Crystal & Space group & Functional & Remark & Energy relative to the composition-weighted average of CaNiIn$_2$ and CaAuIn$_2$ in their Cmcm forms [meV/atom] \\
\hline
orthorhombic Ca$_2$NiAuIn$_4$ & Amm2, no. 38 & optB88-vdW & doubtful: it includes the strain energy of another functional's geometry & 6.874 \\